DFT results

With r2SCAN, we obtain for La4Au3In (Pmm2, no. 25) a volume of 28.9 Å³ per atom. Calculations on Zr3Mn2Ni4 (P-1) with r2SCAN yield a volume of 14.7 Å³ per atom.